[B3LYP-D4/C-PCM] water-induced In–As bond scission in aqueous In(OH)2(H2O)-AsH2 (a molecular model of InAs), 1 M etchant, no further explicit water, hydrolysis (remark: this method missed its lab check; the metal has fewer neighbors than in many solids, so may react far more easily than its film; the metal may hold too few waters; ωB97M-V's barriers on metals are below measured ones): Gibbs energy rise at 25 °C (between the two points that set ωB97M-V's barrier) = 108.1 kJ/mol
[B3LYP-D4/C-PCM] the aqueous cleavage of the Si-Ge bond of SiH(OH)2-GeH3 (a cluster model of SiGe) by HF2⁻ with NH4⁺, 3 further explicit waters, etchant at 1 mol/L, its parts already together, associative path (remark: this method missed its lab check; ωB97M-V's barriers for Ge and SiGe are far above those from measured etch rates): Gibbs energy rise at 25 °C (between the two points that set ωB97M-V's barrier) = 55.8 kJ/mol
[B3LYP-D4/C-PCM] aqueous cleavage of the Si-H bond of SiH-H at an edge of a ten-atom, H-capped silicon cage mimicking a (100) face, by HF2⁻, associative pathway, 3 additional explicit waters, etchant concentration 1 mol/L (remark: this method missed its lab check): Gibbs energy rise at 25 °C (between the two points that set ωB97M-V's barrier) = 103.5 kJ/mol
[B3LYP-D4/C-PCM] aqueous oxidation of the Si-P bond of SiH2(OH)-PH2 (a cluster model of phosphorus-doped silicon) by H2SO5, 3 extra waters included explicitly, relative to the preassociated etchant at 1 M, multistep oxidation path (remark: this method missed its lab check; B3LYP-D4 and ωB97M-V disagree, so the saddle may be misplaced): Gibbs energy rise at 25 °C (between the two points that set ωB97M-V's barrier) = 49.0 kJ/mol
[B3LYP-D4/C-PCM] aqueous-phase oxidation of the Ge-H bond in the Ge(GeH3)3-H cluster model of Ge by the ClO⁻ anion, +3 explicit H2O, 1 M etchant, 1-step oxidation (remark: this method missed its lab check; B3LYP-D4 and ωB97M-V disagree, so the saddle may be misplaced; only the oxidant's O transfer was searched, and its Cl transfer may be much faster; ωB97M-V's barriers for Ge and SiGe are far above those from measured etch rates): Gibbs energy rise at 25 °C (between the two points that set ωB97M-V's barrier) = 72.8 kJ/mol
[B3LYP-D4/C-PCM] Si–H bond-breaking reaction of silicon with HF in aqueous media (cluster model: Si(SiH3)3–H), no further explicit waters, etchant at 1 mol/L, direct path with no adduct (remark: this method missed its lab check): Gibbs energy rise at 25 °C (between the two points that set ωB97M-V's barrier) = 175.1 kJ/mol
[B3LYP-D4/C-PCM] Si(OSiH3)3-H + Br2 reaction in water oxidizing the Si-H bond (cluster model of silicon's native oxide), +3 explicit H2O, 1 M etchant, 1-step oxidation (remark: this method missed its lab check): Gibbs energy rise at 25 °C (between the two points that set ωB97M-V's barrier) = 67.5 kJ/mol
[B3LYP-D4/C-PCM] In–O bond cleavage in In(OH)F(H2O)-OIn(OH)2(H2O) (a cluster model of In2O3) by H2O2 in aqueous solution with the reagent's O–O bond left intact, explicit solvation by 3 further H2O, 1 mol dm⁻³ etchant, mechanism in which the metal first coordinates the new ligand (remark: this method missed its lab check; the metal has fewer neighbors than in many solids, so may react far more easily than its film; the metal may hold too few waters; ωB97M-V's barriers on metals are below measured ones; forms with a further bridge, which can be much lower, were left out): Gibbs energy rise at 25 °C (between the two points that set ωB97M-V's barrier) = 40.7 kJ/mol
[B3LYP-D4/C-PCM] cleavage of the Hf-O bond in Hf(OH)3-OSi(OH)3 (a model cluster for Hf silicate) by aqueous HF, explicit solvation by 3 further H2O, 1 mol dm⁻³ etchant, mechanism in which the metal first coordinates the new ligand (remark: this method missed its lab check; the metal has fewer neighbors than in many solids, so may react far more easily than its film; the metal may hold too few waters; ωB97M-V's barriers on metals are below measured ones; forms with a further bridge, which can be much lower, were left out): Gibbs energy rise at 25 °C (between the two points that set ωB97M-V's barrier) = 69.2 kJ/mol
[B3LYP-D4/C-PCM] aqueous-phase acidic hydrolysis of the silicon–nitrogen bond by H3O⁺ in silicon nitride modeled as the SiF3-NHSi(NH2)3 cluster, associative pathway, 3 additional explicit waters, etchant concentration 1 mol/L (remark: this method missed its lab check; ωB97M-V's Si-N barriers are far below those from measured etch rates): Gibbs energy rise at 25 °C (between the two points that set ωB97M-V's barrier) = 30.3 kJ/mol
[B3LYP-D4/C-PCM] aqueous reaction Si(NHSiH3)3-NH2 + NH2O⁻ (Si–N scission, SiN_x cluster model), associative pathway, 3 additional explicit waters, etchant concentration 1 mol/L (remark: this method missed its lab check; a lower path may exist; ωB97M-V's Si-N barriers are far below those from measured etch rates): Gibbs energy rise at 25 °C (between the two points that set ωB97M-V's barrier) = 90.9 kJ/mol
[B3LYP-D4/C-PCM] Si-O bond breaking by acid hydrolysis (H3O⁺, aqueous) in the SiF3-OSi(OH)3 cluster model of SiO2, +1 explicit H2O, [etchant] = 1 M, associative route (remark: this method missed its lab check; a lower path may exist; with so few waters the barrier may be far off): Gibbs energy rise at 25 °C (between the two points that set ωB97M-V's barrier) = 109.6 kJ/mol
[B3LYP-D4/C-PCM] Si-O bond breaking by HF2⁻(aq) in SiO2 modeled as a SiF3-OSi(OH)F2 cluster, associative pathway, 3 additional explicit waters, etchant concentration 1 mol/L (remark: this method missed its lab check): Gibbs energy rise at 25 °C (between the two points that set ωB97M-V's barrier) = 22.6 kJ/mol
[B3LYP-D4/C-PCM] acid-assisted Si–F hydrolysis of Si(OH)3-F in water (acid: H3O⁺), no explicit water beyond the model, etchant concentration 1 mol·L⁻¹, associative mechanism (remark: this method missed its lab check; with so few waters the barrier may be far off): Gibbs energy rise at 25 °C (between the two points that set ωB97M-V's barrier) = 146.2 kJ/mol
[B3LYP-D4/C-PCM] Si-O bond breaking by H2O, with assistance from HF, in the water-solvated Si(OH)2F-OSi(OH)3 cluster model of SiO2, associative pathway, 3 additional explicit waters, etchant concentration 1 mol/L (remark: this method missed its lab check): Gibbs energy rise at 25 °C (between the two points that set ωB97M-V's barrier) = 56.0 kJ/mol
[B3LYP-D4/C-PCM] aqueous cleavage of the Ge-Ge bond of GeH3-GeH3 (a cluster model of germanium) by acid hydrolysis with H3O⁺, direct reaction in 1 M etchant without forming an adduct, 3 extra explicit solvent waters (remark: this method missed its lab check; ωB97M-V's barriers for Ge and SiGe are far above those from measured etch rates): Gibbs energy rise at 25 °C (between the two points that set ωB97M-V's barrier) = 196.0 kJ/mol
[B3LYP-D4/C-PCM] Si etch reaction in which OH⁻(aq) accompanied by N(CH3)4⁺(aq) cleaves the Si-Si bond of the model cluster SiH(SiH3)(OH)-SiH3, reactants plus 3 explicit H2O, preformed etchant complex conc. 1 M, associative mechanism (remark: this method missed its lab check): Gibbs energy rise at 25 °C (between the two points that set ωB97M-V's barrier) = 59.7 kJ/mol
[B3LYP-D4/C-PCM] GeH(GeH3)2-GeH3 + ClO⁻ reaction (aqueous Ge-Ge oxidation, cluster model of Ge), +3 explicit H2O, 1 M etchant, 1-step oxidation (remark: this method missed its lab check; only the oxidant's O transfer was searched, and its Cl transfer may be much faster; ωB97M-V's barriers for Ge and SiGe are far above those from measured etch rates): Gibbs energy rise at 25 °C (between the two points that set ωB97M-V's barrier) = 109.4 kJ/mol
[B3LYP-D4/C-PCM] aqueous-phase B–N bond cleavage of B(NH2)(OH)–NHB(NH2)2 by molecular HF (cluster model of boron nitride), associative pathway, 3 additional explicit waters, etchant concentration 1 mol/L (remark: this method missed its lab check; probably overstates the barrier, as another protonated group would leave first): Gibbs energy rise at 25 °C (between the two points that set ωB97M-V's barrier) = 39.7 kJ/mol
[B3LYP-D4/C-PCM] Si-O bond breaking by OH⁻(aq) in SiO2 modeled as a SiF3-OSi(OH)3 cluster, associative pathway, 2 additional explicit waters, etchant concentration 1 mol/L (remark: this method missed its lab check): Gibbs energy rise at 25 °C (between the two points that set ωB97M-V's barrier) = 79.2 kJ/mol
[B3LYP-D4/C-PCM] Al-O scission by HOAc (aqueous, Al2O3 modeled as the cluster Al(OH)2(H2O)-OAl(OH)2(H2O)), explicit solvation by 3 further H2O, 1 mol dm⁻³ etchant, mechanism in which the metal first coordinates the new ligand (remark: this method missed its lab check; the metal has fewer neighbors than in many solids, so may react far more easily than its film; the metal may hold too few waters; ωB97M-V's barriers on metals are below measured ones; forms with a further bridge, which can be much lower, were left out): Gibbs energy rise at 25 °C (between the two points that set ωB97M-V's barrier) = 53.1 kJ/mol
[B3LYP-D4/C-PCM] aqueous scission of the zirconium–oxygen bond in Zr(OH)F2-OZr(OH)3 (a molecular model for ZrO2) by HF in the presence of H3O⁺, 1 M pre-complexed etchant, +3 explicit H2O, new metal-ligand bond forms first (remark: this method missed its lab check; the metal has fewer neighbors than in many solids, so may react far more easily than its film; the metal may hold too few waters; ωB97M-V's barriers on metals are below measured ones; forms with a further bridge, which can be much lower, were left out): Gibbs energy rise at 25 °C (between the two points that set ωB97M-V's barrier) = 59.8 kJ/mol
[B3LYP-D4/C-PCM] aqueous oxidation of the Si-H bond of Si-H on the dimer of a nine-atom cage cut from Si(100) and capped with H (a cluster model of silicon) by H2O2 with HF, 3 more explicit waters, c(etchant) = 1 mol/L, etchant preassembled, oxidation in one step (remark: this method missed its lab check): Gibbs energy rise at 25 °C (between the two points that set ωB97M-V's barrier) = 130.1 kJ/mol
[B3LYP-D4/C-PCM] aqueous cleavage of the Si-O bond of Si(OSiH3)2(CH3)-OSiH3 (a cluster model of a low-k organosilicate) by water (helped by acetic acid), associative pathway, 3 additional explicit waters, etchant concentration 1 mol/L (remark: this method missed its lab check): Gibbs energy rise at 25 °C (between the two points that set ωB97M-V's barrier) = 97.6 kJ/mol